DFT results

At the SCAN+rVV10 level, Mg4Sc4ZnCu (space group Cmmm) (remark: doubtful) shows a Mg2Sc2Cu–Mg2Sc2Zn mixing energy (I4/mmm endmembers as reference) of 6.790 meV atom⁻¹.